Computed values

compound  system  theory  remark  shortest Zn–O bond length [Å]  longest Zn–O bond [Å]
a-InGaZnO₄ with OH coverage of 6.9 nm⁻²  surface Zn atom (bonded to 4 O; 2.6 Å below the adsorbate-free surface's top heavy atom) beside reacted Zr(NEtMe)4 (turned into C12H33N4Zr (with H from the slab, on Ga and O)), surface coverage 0.43 nm⁻²  r²SCAN+rVV10  one small patch, and a learned potential made the glass; the surface is metastable, as it has a lower form; other products may be lower  1.90  2.08